HgZn2S3 [Fdd2, no. 43], S on the Zn site, site 8a: 0 0 1.0; r²SCAN with HSE06 band edges; unpaired electron number in the q = +2 state: 0.00; unpaired electron number in the q = +1 state: 1; unpaired electron number in the q = 0 state: 0.00; unpaired electron number in the q = -1 state: 1; unpaired electron number in the q = -2 state: 0.00
m-ZrO2, Ti–O defect pair (Ti(Zr)–O(i)); PBE0; association energy ((Ti(Zr)–O(i))^2+ from Ti(Zr)^0 + O(i)^2+, positive if bound): 0.40 eV; association energy ((Ti(Zr)–O(i))^+ from Ti(Zr)^0 + O(i)^+, positive if bound): 0.38 eV; association energy ((Ti(Zr)–O(i))^0 from Ti(Zr)^0 + O(i)^0, positive if bound): 0.04 eV; association energy ((Ti(Zr)–O(i))^2- from Ti(Zr)^0 + O(i)^2-, positive if bound): 0.28 eV